Simulation summary

| Formula | System | Functional | Remark | Surface density of contacts between the film's O and the electrode's Pt [per nm²] | Shortest contact distance between film O and electrode Pt atoms [Å] | Mean contact distance d(O_film–Pt_electrode) [Å] | Surface density of contacts between the film's Ti and the electrode's Pt [per nm²] | Shortest contact distance between film Ti and electrode Pt atoms [Å] | Mean contact distance d(Ti_film–Pt_electrode) [Å] |
|---|---|---|---|---|---|---|---|---|---|
| T-phase (P4mm) PbTiO3 (001) layer between two grounded Pt (001) contacts | 16 cation planes thick, ending in TiO2 below and PbO above, fcc Pt strained to fit the film, abrupt single-domain model, polarized away from the top interface, at the interface that the polarization points toward | r2SCAN+rVV10 | not checked against measurements | 13.3 | 2.31 | 2.36 | 26.6 | 2.79 | 2.80 |